Calculated properties

Task: estimate the DD-r2SCAN result for a Ti atom occupying a La lattice site in A-type lanthanum oxide (spin magnetic moments of 0 and 1 μB in charge states +1 and 0, respectively) (remark: the carrier changes its orbital on the way; from an extrapolated curve; such barriers missed their lab check, and real ones can be far lower).
Answer: classical capture barrier from the configuration-coordinate curves (electron capture at charge +1) 0.00 eV

Task: estimate the r²SCAN result for a Ga atom (neighbours O at 1.84, 1.87 and 1.89 Å; H at 1.52 Å; nearest metal Zn at 2.97 Å; 1.52 Å from the defect) at an O vacancy with one H 3.7 Å away (charge -1; as H on metal; the missing O was bonded to 1 In, 1 Ga and 2 Zn; the metals nearest to the vacant site are Ga at 1.2 Å, Ga at 1.7 Å, Ga at 2.8 Å, Zn at 3.0 Å and In at 3.3 Å) in a-InGaZnO4 model prepared by cooling at 3 K/ps (remark: not checked against measurements; a learned potential made the glass; it may ionize in a larger cell; metals trap two of the electrons, and in HSE06 such forms are almost never as stable as charge +1; without the cell's charged background, about 0.2 eV higher per unit of positive charge; with the core hole its sign may differ).
Answer: initial-state Ga 1s binding-energy shift (relative to its element's mean in the defect-free film) 0.22 eV and initial-state Ga 1s binding-energy shift (relative to the same atom without the defect) 0.05 eV

Task: estimate the r2SCAN on HSE06 geometries result for a Ta atom occupying a Zr lattice site paired with a Ca atom occupying a Zr lattice site in monoclinic zirconia (charge -2, spin 1/2, about C1 symmetry, nucleus: O with 1 Zr at 1.98 Å, 1 Ta at 2.00 Å and 1 Ca at 2.35 Å, 2.0 Å from the atom with the most spin).
Answer: net spin on the atom (in its Voronoi cell) 0.031 electrons

Q: What does r2SCAN+rVV10 give for the etch step (*O)3Si(CH3) + HCl(g) → (*O)2SiCl(CH3) + *OH (HCl breaking the Si-O back bond) on α-cristobalite SiO2(101) at 4.9 Si-CH3 groups/nm² (simulation cell of 1.63 nm²) (remark: this method missed its lab check on barriers)?
A: The activation barrier (from the adsorbed state) is 1.59 eV, the transition-state energy (relative to the separated reactants) is 1.27 eV and the reverse barrier is 0.64 eV.

Q: What does G0W0@ωB97X-D3(BJ)//ωB97X-D3(BJ) give for gaseous CCl2I (name: dichloroiodomethyl radical) (remark: not checked against measurements)?
A: The binding energy of occupied level 1 (counted from the highest, with levels of like energy grouped) is 8.4 eV, the binding energy of occupied level 2 (counted from the highest, with levels of like energy grouped) is 10.3 eV, the binding energy of occupied level 3 (counted from the highest, with levels of like energy grouped) is 10.9 eV, the binding energy of occupied level 4 (counted from the highest, with levels of like energy grouped) is 12.1 eV, the binding energy of occupied level 5 (counted from the highest, with levels of like energy grouped) is 12.3 eV and the binding energy of occupied level 6 (counted from the highest, with levels of like energy grouped) is 12.7 eV.

Task: estimate the HISS result for F on O's site in amorphous In-Ga oxide (In:Ga = 2:1) (at an O site originally bonded to In at 2.12 Å, In at 2.15 Å, In at 2.24 Å, In at 2.26 Å) (remark: a learned potential made the glass; not checked against measurements; one site in one model; it settled at another place or with other bonds; includes a lasting rearrangement of the glass).
Answer: Fermi level, counted upwards from the conduction band minimum, at which the ion takes two electrons and parts into a neutral O vacancy and a distant ion (charge +1) 0.94 eV

Task: estimate the RPBE//rev-vdW-DF2 result for the step CH3CH2OH* → CH3CHOH* + H* on TMM-precovered Ru(0001) (2.9 TMM/nm²) (1.02 nm² cell, tmm: trimethylenemethane).
Answer: activation barrier from the adsorbed reactant 2.59 eV, reverse activation barrier from the separately adsorbed products 0.69 eV and energy of the transition state relative to the gas-phase reactant 2.68 eV

Task: estimate the RPBE//rev-vdW-DF2 result for the reaction Ni(Me-amd)* → Ni* + Me-amd* on Si-terminated NiSi2(111) precovered with 5.2 Cl per nm² (1.15 nm² cell, Me-amd: N,N'-dimethylacetamidinate).
Answer: activation barrier from the adsorbed reactant 1.70 eV and reverse activation barrier from the separately adsorbed products 1.76 eV

Task: estimate the r²SCAN result for diffusion of interstitial B in orthorhombic dimolybdenum carbide in Pbcn (highest saddle point along the three-dimensional migration path, B adjacent to 1 C and 2 Mo) (remark: rough, from a coarse k-mesh).
Answer: relaxation volume 9.0 Å³

Task: estimate the r²SCAN result for a missing In atom paired with a N atom occupying an O lattice site in c-indium oxide (charge 0, C1 symmetry, atom: the defect's N, with 1 O and 1 In as neighbours).
Answer: bond angle O-N-In 119 degrees

Q: What does DD-r2SCAN give for Si on C's site next to interstitial H in C in Fd-3m (net spin 0 μB at charge +1 and 1 μB at charge 0, in a metastable form at charge +1) (remark: the pair isn't bound at some charges; one vibration describes it poorly; such values missed their lab check)?
A: The Huang Rhys factor (charge +1, from the geometry of charge 0) is 4.3, the effective phonon energy (charge +1, along the +1/0 configuration coordinate) is 139 meV, the Huang Rhys factor (charge 0, from the geometry of charge +1) is 17, the effective phonon energy (charge 0, along the +1/0 configuration coordinate) is 133 meV and the emission width at 0 K (hole capture at charge 0) is 0.18 eV.

Q: What does r²SCAN give for layered hexagonal (held flat) GaN with Li on 12.5% of the cation sites and P on 12.5% of the cation sites (stress-free, one quasi-random Ga36Li6P6N48 cell) (remark: not checked against measurements)?
A: The lattice constant a is 3.275 Å and the lattice constant c is 4.640 Å.

Q: What does optB88-vdW//rev-vdW-DF2 give for IrCl3 on O-precovered Ir(111) (9.7 O/nm²) (in-plane cell area 1.03 nm²) (remark: the same calculation in rev-vdW-DF2 missed its lab check on clean surfaces; the layer rearranges into a higher form than its reference, and a lower one may exist; the search may have missed a lower arrangement of the layer)?
A: The adsorption energy (negative if bound) is -2.64 eV.

Q: What does HSE06 ΔSCF on r2SCAN+rVV10 geometries give for a surface Hf atom (bonded to 6 O, and to Cl of the adsorbate; 1.1 Å below the adsorbate-free surface's top heavy atom; one of 2 alike) beside intact adsorbed AlCl3 on bare monoclinic HfO2(-111) (coverage 0.76 per nm²) (remark: its lab check passed, but had no case like this; less sure for a transition metal in a compound)?
A: The core-level Hf 4f7/2 binding-energy shift (relative to the substrate's own line) is 0.22 eV.

Q: What does LAK on r2SCAN geometries give for an O atom (bonded to 2 In and 2 Zn at 1.95 to 2.29 Å) in In-Zn-O in the amorphous phase (In:Zn at. ratio 2:1) (defect-free, melt-quenched sample 4) (remark: such values missed their lab check; a learned potential made the glass)?
A: The quadrupole coupling C_Q of ¹⁷O is 1.58 MHz.

Q: What does r²SCAN give for Be at an interstitial site paired with an Al atom occupying a Ga lattice site in wurtzite gallium nitride in P63mc (q = +2, point group Cs) (remark: further local modes may be missing)?
A: The mean distance from Be to 3 N neighbours (for the defect's Be) is 1.673 Å, the mean distance from Al to 2 N neighbours (for the defect's Al) is 1.843 Å and the net spin moment is 0 μB.